Simulation summary

a Si vacancy near the interface of SiO2 on 4H-SiC(1-100), 3.7 Å into the 4H-SiC from interface 1, at a site bonded to 4 C | HSE06 (remark: one site in one model; the defect moves or rebonds away from this site; this method missed its lab check) | isotropic C1̄3 HFC of the atom with the most spin, q = +1 116.1 MHz